DFT results

hydrogen interstitial (H_i) in the vicinity of the monolayer MoS2/a-HfO2 interface, depth of 0.2 Å in amorphous HfO2 from interface 1, 1 O neighbor(s) in charge state +1, 1 Hf neighbor(s) in charge state -1 by r2SCAN+rVV10 (remark: one site in one model; one charge is only metastable; the same calculation in HSE06 missed its lab check) → (+1/-1) charge transition level above the VBM of monolayer MoS2 2.28 eV